DFT results

diamond cubic Si, O_i-N_Si complex, charge 0, spin 1/2, about C1 symmetry, nucleus: Si with 4 Si at 2.35 to 2.36 Å, 5.84 Å from the atom with the most spin by DD-PBE0 on HSE06 geometries → site spin magnetisation (Voronoi-cell integration) 0.019 electrons